Simulation summary

## ordered ZnSe0.25S0.75 (P-43m), Mn substitutional on Zn (Mn_Zn), atomically ordered alloy
r²SCAN results
nearest-neighbor Mn-S distance (charge state +1): 2.35 angstrom
Mn dopant offset from the lattice site at q = +1: 0.07 angstrom
nearest-neighbor Mn-S distance (charge state 0): 2.41 angstrom
Mn dopant offset from the lattice site at q = 0: 0.05 angstrom